First-principles data

| Compound | Case | Method | Remark | Initial-state O 1s core-level shift (CLS) from the mean O binding energy in the defect-free film [eV] | Initial-state ΔBE(O 1s) vs. the same atom without the defect [eV] |
|---|---|---|---|---|---|
| amorphous InGaZnO4 | O atom (bonded to 1 In, 1 Ga and 2 Zn; to 1 Ga and 2 Zn without the defect; 3.55 Å from the defect) at an O vacancy (charge +2; the missing O was bonded to 1 Ga and 3 Zn; nearest metals Zn at 2.1 Å, Zn at 2.1 Å, Ga at 2.1 Å, Zn at 2.3 Å and Ga at 3.1 Å) | r2SCAN | not checked against measurements; a learned potential made the glass; without the cell's charged background, about 0.2 eV higher per unit of positive charge; with the core hole its sign may differ | 0.31 | 0.28 |